Simulation summary

Compound, Space group, System, Functional, Remark, Result
Si2ClF5, I4mm, -, LDA, doubtful: it relaxed to a cell whose proportions differ from the given one's by over 8%, lowest ω_opt(Γ) (< 0 if imaginary) -74.01 cm⁻¹
hexagonal HfCuGe, "P-6m2, #187", -, r2SCAN, -, mean atomic volume 15.8 Å^3/atom
L12 Mn3Pt, -, +1.2% uniaxial deformation along [110], WC, -, net magnetization 2.81 Bohr magnetons per atom
tetragonal Sc4SiSe3, "I4/mmm, #139", -, r²SCAN-L, -, mean atomic volume 20.4 Å^3/atom
monoclinic K3Lu3Se4S2, "C2/m, #12", -, PBEsol, -, average high-frequency dielectric constant 5.509; polarization-averaged long-wavelength refractive index 2.347
tetragonal Rb2AuI, "P4/mmm, #123", -, PET-OMat-S (machine-learned potential), without LO-TO splitting, highest optical phonon frequency at Γ 86 cm⁻¹
tetragonal MgCdSe2, "P-4m2, #115", -, PET-OMAD-S+D3(BJ) (machine-learned potential), -, mean phonon thermal conductivity κph at a temperature of 300 K 3.837 W/m·K; basal-plane (⊥ c) lattice thermal conductivity at room temperature 3.956 W/m·K; lattice thermal conductivity parallel to c (300 K) 3.599 W/m·K; lattice thermal conductivity (κxx + κyy + κzz)/3 at room temperature with one isotope per element 3.913 W/m·K
zinc blende MgSe, "F-43m, #216", (110) plane strained biaxially by +2%, LDA, -, mean atomic volume 25.8 Å^3/atom